DFT results

r²SCAN predicts that K2BaO2 (space group P-3m1) has a magnetic moment per atom of 0.00 μB per atom.
r²SCAN predicts that CsCl-type NiIn has a magnetic moment per atom of 0.00 μB per atom.
r²SCAN gives Hf3RhB4 (space group Pmmm) a magnetic moment per atom of 0.00 μB per atom.
r²SCAN gives MnFeCoSb (space group P21/m) a magnetic moment per atom of 2.08 μB per atom.
r2SCAN+rVV10 gives FrPaS3 (space group Pm-3m) a magnetic moment per atom of 0.00 μB per atom.
r2SCAN+rVV10 gives Pd3AuNb2Te12 (space group Pm) a magnetic moment per atom of 0.00 μB per atom.
r2SCAN+rVV10 gives diaspore-type scandium oxyhydroxide a magnetic moment per atom of 0.00 μB per atom.
r²SCAN predicts that Bi2O3 (space group P42/nmc) has a magnetic moment per atom of 0.00 μB per atom.